DFT results

1. Ca3Cu2O5 in Immm, at 600 K: DFT (r2SCAN) median free path (heat carriers) 4.9 nm, median speed (heat carriers) 3.8 km/s, median lifetime (heat carriers) 1.5 ps